DFT results

C dangling bond back-bonded to three Si atoms near the interface of SiO₂ on the polar faces of 4H-SiC (model 3), 0.8 Å into the 4H-SiC from interface 2, the C face, (000-1), of 4H-SiC against SiO2, total charge 0, reaction: C-H → bare C + H on a nearby anion; RPBE (remark: one path at one site in one model; the same calculation in HSE06 missed its lab check); forward barrier: 2.86 eV
wurtzite AlN (space group P63mc), Ga on Al's site next to Li on Al's site, charge +1, spin 3/2, about Cs symmetry, nucleus: N with 3 Al at 1.89 to 1.92 Å and 1 Li at 2.09 Å, with the most spin, mean of 2 alike; PBEsol on HSE06 geometries; isotropic ¹⁴N hyperfine coupling a: 3.97 MHz; axial ¹⁴N hyperfine coupling b (A∥ = a + 2b): 8.01 MHz; quadrupole coupling eQVzz/h of ¹⁴N: 3.66 MHz; net spin on the atom (in its Voronoi cell): 0.552 electrons
TS1 structure on the aqueous-phase pathway for Si–O scission of SiF₃-OSi(OH)₃ (a molecular model of SiO₂) by the OH⁻ anion, 4 further explicit waters, etchant at 1 mol/L, associative path; at this point: Si-O forms; ωB97M-V/SMD//B3LYP-D4 (remark: the vibrations don't confirm a saddle); Si-O Wiberg bond order (bond to the leaving group): 0.81; intrinsic atomic orbital charge on the central Si: 2.11 e; intrinsic atomic orbital charge on the leaving O: -1.02 e; Si-O Wiberg bond order (forming bond): 0.09
amorphous InGaZnO_x (In/Ga/Zn molar ratio 5/1/6), Zn atom (bonded to 4 O; 3.52 Å from the defect) at an O vacancy with one H 2.1 Å away (charge -1; as H on metal; the missing O was bonded to 2 In and 2 Zn; the metals nearest to the vacant site are In at 1.4 Å, Zn at 2.2 Å, Zn at 2.6 Å, Zn at 2.7 Å and In at 2.7 Å); LAK on r²SCAN geometries (remark: such values missed their lab check; a learned potential made the glass; the structure isn't a minimum in HSE06; it may ionize in a larger cell; metals trap two of the electrons, and in HSE06 such forms are almost never as stable as charge +1); quadrupole coupling C_Q of ⁶⁷Zn: 13.2 MHz
2H-WSe₂, complex formed by H at an interstitial site and an O dopant on a Se site, 2H polytype, at the measured lattice, charge 0, C3v symmetry, local vibrational mode: the 3rd highest of 4; r2SCAN meta-GGA (remark: a nearby empty level may soften the modes too much); harmonic wavenumber: 438 cm-1; harmonic wavenumber (72-site cell, one k-point): 440 cm-1; harmonic wavenumber (D in place of the defect's H): 426 cm-1; harmonic wavenumber (¹⁸O in place of ¹⁶O at the defect's O): 416 cm-1
SiHCl₃* → SiCl₃* + H* on F-precovered, Si-terminated Mo₃Si(110) (14.8 F/nm²), supercell area of 1.35 nm²; r²SCAN+rVV10//rev-vdW-DF2 (remark: the same calculation in rev-vdW-DF2 missed its lab check on clean surfaces' barriers; the surface itself rearranges; the layer rearranges into a higher form than its reference, and a lower one may exist; the layer rearranges into a lower form than its reference; the layer has a lower arrangement that the search missed; counts from the reactant's rearranged layer; the top may be too high, as its layer is in a higher form than the reactant's; may include a further rebuilding of the surface; the barrier may be too low, as DFT didn't follow the whole path); reverse activation barrier from the separately adsorbed products: 1.43 eV
monoclinic HfO2 (space group P21/c), C on O's site next to Nb on Hf's site, charge +2, spin 1/2, on the O site with 3 Hf at a mean 2.08 Å, about C1 symmetry, nucleus: Nb with 6 O at 1.99 to 2.19 Å and 1 C at 2.02 Å, part of the defect, 2.02 Å from the atom with the most spin; r²SCAN on HSE06 geometries (remark: not checked against measurements); quadrupole coupling eQVzz/h of ⁹³Nb: 119 MHz
GaN(101̄0) with 1 ML NH₂ atop surface Ga and 1 ML H atop surface N (one per site), band of the rock of NH2 bonded to Ga (one mode per cell) at the reacting site after the step N-H* + SiMe3(NMe2) → N-SiMe3* + HNMe2, 1.0 nm² surface cell; r²SCAN+rVV10 (remark: not checked against measurements; the product may have lower forms); infrared intensity (per cell, field normal to the surface): 0.6 km/mol
the gas-phase protolysis WCl5 + PH3 → W(PH2)Cl4 + HCl; PW6B95-D3(BJ)//ωB97X-D3(BJ) (remark: the same calculation in ωB97M-V missed its lab check on transition metals' reaction enthalpies; strong spin-orbit coupling is left out); reaction enthalpy at 298 K: 30.6 kJ/mol
amorphous In₃GaZn₂O₈ with an amorphous Al₂O₃ overlayer, Al atom (bonded to 4 O at 1.72 to 1.87 Å; 2.0 Å from the defect's centre; 0.8 Å into the amorphous Al2O3 from the interface) at an O vacancy (charge +2; 0.6 Å into the amorphous In3GaZn2O8 from the interface) in a stack; HSE06 ΔSCF (remark: atoms' shifts narrowly missed their lab check; one small model of the interface; includes a wider rearrangement of the stack; atoms move off their sites; the frozen core made Al's shifts 12% off in test molecules); core-level Al 2p binding-energy shift (relative to the same atom without the defect): 1.43 eV
cobalt adatom on magnesium (0001); r²SCAN+rVV10 (remark: this method missed its lab check on barriers; the search for paths was incomplete); hopping diffusion barrier in the easiest direction: 0.053 eV; barrier for exchange with a surface atom: 0.664 eV
wurtzite AlN with As on 2.08% of the anion sites, stress-free, Al48N47As cell; HSE06 hybrid DFT (remark: not checked against measurements); lattice constant a: 3.123 Å; lattice constant c: 4.998 Å